Simulation summary

Formula  Space group  Functional  Remark  Result  experiment
Ga1 Ge1 Pt1  F-43m  the RPA on formation and cohesion (on r2SCAN's orbitals)  -  RPA energy of formation ΔEf -0.44 eV/atom; RPA atomization energy per atom 4.50 eV/atom  -
C49 titanium disilicide  Cmcm  the RPA on formation and cohesion (on r2SCAN's orbitals)  from hcp Ti  RPA energy of formation ΔEf -0.47 eV/atom  TiSi2 (orthorhombic, Fddd): formation enthalpy -42.9 kcal/mol